Computed values

The reaction HBr(g) → Br(surface) + 1/2 H2(g) on Si(100) slab with Br surface coverage of 10.2 atoms per square nanometre, built from the bare p(2×2) surface with buckled dimers (1.18 nm² cell) was studied in r2SCAN+rVV10 (remark: this method missed its lab check on metals; a rebuilt layer, which a real surface needn't reach), where its mean energy change of the reaction on going from zero to this coverage equals -1.40 eV. The reaction H2S(g) → S(surface) + H2(g) on initially bare Cu(110), after adsorbing 1.4 S per nm² (0.72 nm² cell) was studied in r2SCAN+rVV10 (remark: this method missed its lab check), where its mean energy change of the reaction on going from zero to this coverage equals -1.96 eV. Within RPBE//r2SCAN+rVV10, the reaction NH2(surface) + HCl(g) → Cl(surface) + NH3(g) on rearranged form of α-cristobalite SiO2(101) with NH2, after replacing 4.9 NH2 per nm² by Cl (1.63 nm² cell) (remark: not checked against measurements; the surface is metastable, as it has a lower form) is found to have a mean energy change of the reaction on going from zero to this coverage of -0.32 eV and a mean ΔE_rxn from 3.7 nm⁻² up to this coverage of -0.27 eV. The reaction 1/2 Cl2(g) → Cl(surface) on Cl-covered Mo(100) at a coverage of 1.3 Cl atoms/nm², starting from the clean surface (0.79 nm² cell) was studied in r2SCAN+rVV10 (remark: this method missed its lab check; a rebuilt layer, which a real surface needn't reach; r2SCAN+rVV10's magnetism here may be an artefact), where its mean energy change of the reaction on going from zero to this coverage equals -3.46 eV. Within RPBE//r2SCAN+rVV10, the reaction 1/2 F2(g) → F(surface) on F-covered Al(100) at a coverage of 6.3 F atoms/nm², starting from the clean surface (1.27 nm² cell) (remark: r2SCAN+rVV10 missed its lab check; a rebuilt layer, which a real surface needn't reach) is found to have a mean energy change of the reaction on going from zero to this coverage of -4.18 eV and a mean ΔE_rxn from 3.1 nm⁻² up to this coverage of -4.23 eV. Within RPBE//r2SCAN+rVV10, the reaction HCl(g) → Cl(surface) + 1/2 H2(g) on Cl-covered RuAl(110) at a coverage of 1.0 Cl atoms/nm², starting from the clean surface (1.00 nm² cell) (remark: r2SCAN+rVV10 missed its lab check; r2SCAN+rVV10's magnetism here may be an artefact) is found to have a mean energy change of the reaction on going from zero to this coverage of -0.91 eV. The reaction OH(surface) + 1/2 F2(g) → F(surface) + 1/2 O2(g) + 1/2 H2(g) on a-HfO₂, initial OH density 6.7 nm⁻², OH → F exchange 1.7 nm⁻² (1.20 nm² cell) was studied in r2SCAN+rVV10 (remark: not checked against measurements; one patch of a glass that a learned potential made), where its mean energy change of the reaction on going from zero to this coverage equals -0.95 eV. Within rev-vdW-DF2//r2SCAN+rVV10, the reaction N(surface) + 3/2 Br2(g) → 3 Br(surface) + 1/2 N2(g) on initially clean (101̄0) surface of AlN after 1.1 N per nm² have each been replaced by 3 Br (0.93 nm² cell) (remark: not checked against measurements) is found to have a mean energy change of the reaction on going from zero to this coverage of -5.22 eV. Within HSE06//r2SCAN+rVV10, the reaction HF(g) → HF(surface, split or whole) on clean p(2×2)-reconstructed Ge(100) surface with asymmetric (buckled) dimers after uptake of 4.7 HF/nm² (1.28 nm² cell) (remark: r2SCAN+rVV10 missed its lab check on metals; a rebuilt layer, which a real surface needn't reach) is found to have a mean energy change of the reaction on going from zero to this coverage of -1.12 eV and a mean ΔE_rxn from 3.1 nm⁻² up to this coverage of -0.42 eV. Within (RPA+rSE)@PBEsol//r2SCAN+rVV10, the reaction Cl(surface) + HF(g) → F(surface) + HCl(g) on Si₀.₅Ge₀.₅(100)-(2×1), one Cl per dimer atom, with 3.3 Cl per nm² then replaced by F (1.23 nm² cell) (remark: r2SCAN+rVV10 missed its lab check on metals; one random arrangement of the alloy) is found to have a mean energy change of the reaction on going from zero to this coverage of -0.24 eV. The reaction O(surface) + Br2(g) → 2 Br(surface) + 1/2 O2(g) on initially bare wurtzite-structure ZnO(101̄0) in which each of 3.0 O per nm² has been replaced by 2 Br (1.34 nm² cell) was studied in RPBE//r2SCAN+rVV10 (remark: not checked against measurements; a rebuilt layer, which a real surface needn't reach), where its mean energy change of the reaction on going from zero to this coverage equals -0.59 eV. Within rev-vdW-DF2//r2SCAN+rVV10, the reaction HCl(g) → HCl(surface, split or whole) on hydroxylated m-ZrO₂(1̄11) (4.5 bridging OH/nm²) after adsorption of 4.5 HCl/nm² (1.33 nm² cell) (remark: not checked against measurements; a rebuilt layer, which a real surface needn't reach) is found to have a mean energy change of the reaction on going from zero to this coverage of -1.41 eV and a mean ΔE_rxn from 3.0 nm⁻² up to this coverage of -1.13 eV.